DFT results

SrAu2O4 [I41/a] was studied in SevenNet-0 (machine-learned potential), where its ΔEf equals -1.1 eV atom⁻¹.
Within DFT-PBE, zinc-blende BeO is found to have a ΔEf of -2.7 eV atom⁻¹. As measured, BeO (bromellite, P63mc) has a formation enthalpy of -145.7 kcal/mol.
NaTl3Li4S4 [P-43m] was studied in DFT-PBE, where its ΔEf equals -0.7 eV atom⁻¹.
Within DFT-PBEsol, ordered GaP₀.₅As₀.₅ [Pmn2₁, no. 31] is found to have a ΔEf of -0.4 eV atom⁻¹.
BaCaZr₂O₆ [P4/mmm, no. 123] was studied in DFT-r2SCAN (remark: doubtful: it includes the strain energy of another functional's geometry), where its ΔEf equals -3.5 eV atom⁻¹.
Within RPBE, LuTaO₄ [P-4m2, no. 115] (remark: doubtful: it includes the strain energy of another functional's geometry) is found to have a ΔEf of -2.7 eV atom⁻¹.
Within DFT-PBE, CuGaSSe [Ama2] is found to have a ΔEf of -0.5 eV atom⁻¹.
Cd₄GeS₆ [Cc, no. 9] was studied in PET-OMat-S+D3(BJ) (machine-learned potential), where its ΔEf equals -0.6 eV atom⁻¹.
Within PET-MAD-S 1.6 (machine-learned potential), Al5PAs2Sb2 [Cm] is found to have a ΔEf of -0.5 eV atom⁻¹.
Ba₂Ta₂O₇ [Fd-3m, no. 227] was studied in revTPSS, where its ΔEf equals -2.9 eV atom⁻¹.
Within DFT (LDA), AlBNAs [P3m1] is found to have a ΔEf of -0.7 eV atom⁻¹.
RuNiCuAl [P4mm, no. 99] was studied in SevenNet-0 (machine-learned potential) (remark: doubtful: it relaxed to a cell whose proportions differ from the given one's by over 8%), where its ΔEf equals -0.3 eV atom⁻¹.
Within SevenNet-0 (machine-learned potential), HfVW [Imma, no. 74] is found to have a ΔEf of -0.2 eV atom⁻¹.
Within DFT (LDA), B2 CoFe [Pm-3m] is found to have a ΔEf of 0.0 eV atom⁻¹.
TiTa [Pm-3m] was studied in DFT-r2SCAN (remark: doubtful: it includes the strain energy of another functional's geometry), where its ΔEf equals 0.1 eV atom⁻¹.
ZnSe [P6₃/mmc, no. 194] was studied in PET-OMat-S+D3(BJ) (machine-learned potential), where its ΔEf equals -0.4 eV atom⁻¹. Experiment gives ZnSe (F-43m) a formation enthalpy of -163 kJ/mol (298 K).
Within DFT-PBEsol, ordered Cd₀.₂₅Zn₀.₇₅Se [Amm2, no. 38] is found to have a ΔEf of -0.6 eV atom⁻¹.
SnPtTe₄ [P-3m1, no. 164] was studied in rVV10, where its ΔEf equals -0.2 eV atom⁻¹.
Al2NP [P3m1] was studied in DFT (LDA), where its ΔEf equals -0.8 eV atom⁻¹.
Co7AuIn4 [P2/m] was studied in DFT-PBEsol, where its ΔEf equals 0.2 eV atom⁻¹.
Within DFT-PBE, PbGe₄S₅ [I4/mmm, no. 139] is found to have a ΔEf of -0.3 eV atom⁻¹.
TaIr₂NiSi₄ [Pm, no. 6] was studied in PW91 (remark: doubtful: it includes the strain energy of another functional's geometry), where its ΔEf equals -0.3 eV atom⁻¹.
Mg₂ZrTiO₆ [P4/mmm, no. 123] was studied in MACE-MPA-0 (machine-learned potential), where its ΔEf equals -2.6 eV atom⁻¹.
Within SevenNet-0 (machine-learned potential), La₂AlLuO₆ [Pm, no. 6] is found to have a ΔEf of -3.4 eV atom⁻¹.
Within DFT (LDA), YScAl₂N₄ [Pmm2, no. 25] (remark: doubtful: it includes the strain energy of another functional's geometry) is found to have a ΔEf of -1.8 eV atom⁻¹.
Within PBE+D3(BJ), BiAlSe2Te [R3m] is found to have a ΔEf of -0.4 eV atom⁻¹.
Within DFT-PBEsol, Y₂ScAlN₄ [Cm, no. 8] is found to have a ΔEf of -1.6 eV atom⁻¹.
Within r2SCAN+D3(BJ), Cu2ZnSnO4 [P4mm] is found to have a ΔEf of -0.9 eV atom⁻¹.
AgAlMo2O8 [P2] was studied in DFT-PBE, where its ΔEf equals -1.9 eV atom⁻¹.
Within PET-MAD-S 1.6 (machine-learned potential), WSSe [R3m] (remark: doubtful: it includes the strain energy of another functional's geometry) is found to have a ΔEf of -0.8 eV atom⁻¹.
HfZrTi₂Re₈ [P3m1, no. 156] was studied in DFT-PBEsol (remark: doubtful: it includes the strain energy of another functional's geometry), where its ΔEf equals -0.3 eV atom⁻¹.
Within PBE+U, NaCoF₄ [Pbcn, no. 60] is found to have a ΔEf of -2.5 eV atom⁻¹.